DFT results

- Ba2CaYTe4 (P2/m), neutral Ca-on-Y antisite, 32-atom cell: PBEsol DOS within ~0.4 eV of E_F 0.266 states/eV per atom
- AgPS4 (P-1), Se substituting for P, 1 in 6: HSE06+D3(BJ) calculated maximum gap around the Fermi energy 0.717 eV, calculated gap between the highest occupied and lowest unoccupied levels 0.000 eV
- Sr2CrNbO6 (C2/m): r2SCAN+rVV10 (remark: not the ground state) largest single-site spin moment (m_max) 2.482 μB
- RuPt4Pd3 (I4/mmm), neutral Pd on the Ru site (PdRu), 32-atom cell, from the pure elements: r2SCAN+SOC (remark: doubtful: it includes the strain energy of another functional's geometry) formation energy -0.43 eV